First-principles data

r2SCAN+rVV10 predicts that the etch step HCl(g) → Cl (on 1 In) + H (on 1 P) (HCl splitting its H-Cl bond, starting over In and P) on clean InP(110) (lateral cell size: 1.47 nm²) has a change in the cell's outward dipole (with the products adsorbed, from the surface before the step) of -0.23 e Å.
HSE06 gives Mo incorporated on the Si sublattice in 4H-carborundum (4H polytype, charge 0, spin 1, on the quasi-cubic site of Si, about C3v symmetry, nucleus: C with 4 Si at 1.87 to 1.90 Å, 4.76 Å from the atom with the most spin, mean of 6 alike) a principal ¹³C hyperfine value (smallest in size) of 1.06 MHz, a principal ¹³C hyperfine value (middle in size) of 1.07 MHz, a principal ¹³C hyperfine value (largest in size) of 1.59 MHz and a core-polarization part of the isotropic ¹³C hyperfine coupling of 0.04 MHz.
rev-vdW-DF2 predicts that Hf(NH)Cl3(ads) → Hf(NH)Cl2(ads) + Cl(ads) on HfN(100) with mixed Hf/N termination (remark: this method missed its lab check) has an activation barrier from the adsorbed reactant of 0.90 eV.
r2SCAN predicts that a Ga atom (bonded to 4 O; 2.90 Å from the defect) at an O vacancy holding two H (charge 0; as two H on metals; the missing O was bonded to 2 Ga and 1 Zn; nearest metals Ga at 1.7 Å, Ga at 1.9 Å, Zn at 2.0 Å, Ga at 3.0 Å and Ga at 3.2 Å) in amorphous GaZnO_x (Ga/Zn = 5/1) (remark: such values missed their lab check; a learned potential made the glass) has a quadrupole coupling C_Q of ⁷¹Ga of -21.7 MHz and a field-gradient asymmetry η of 0.63.